formula & method & remark & result \\
\hline
N$_2$ substituting for Se in freestanding monolayer 2H-MoSe$_2$ & r²SCAN+rVV10 & the same atoms are lower as another defect; a lower bound, as the guest's own compounds aren't counted; not checked against measurements & E$_{form}$ of the neutral defect, Mo-rich, N reference: N$_2$ gas 1.88 eV; E$_{form}$ of the neutral defect, Se-rich, N reference: N$_2$ gas 2.91 eV \\
substrate-free 1L 2H-MoS$_2$ with one Pd adatom & HSE06 & a hybrid suits the metal reservoir poorly; not checked against measurements & formation energy of the neutral defect relative to bulk fcc Pd 1.33 eV \\